Simulation summary

interstitial hydrogen near the interface between amorphous HfO2 and monolayer WS2, 4.3 Å into the amorphous HfO2 from interface 1, bonded to 1 Hf + 1 O at charge +1, bonded to 2 Hf at charge -1
functional: r2SCAN+rVV10
remark: one site in one model; one charge is only metastable; the same calculation in HSE06 missed its lab check
CTL (+1/0) referenced to the VBM of single-layer WS2: 3.79 eV